First-principles data

ordered Hf0.5Ti0.5TaCr (C2/m) was studied in r2SCAN+rVV10 (remark: doubtful: it includes the strain energy of another functional's geometry), where its mixing enthalpy with respect to Imma TiTaCr and Imma HfTaCr equals 13.29 meV atom⁻¹.